Calculated properties

DFT-r2SCAN gives LiSb3O4Br2 (space group Amm2) a formation energy of -1.42 eV atom⁻¹.
DFT-r2SCAN predicts that Cu2ZnPbS2Se2 (space group Fmm2) has a formation energy of -0.45 eV atom⁻¹.